First-principles data

According to DFT-r2SCAN, BaCuInMgSe4 (space group I-4, no. 82) has a crystal density of 5.07 g/cm³, a decomposition energy (negative if stable) of 92 meV/atom and a cohesive energy per atom of 3.68 eV per atom.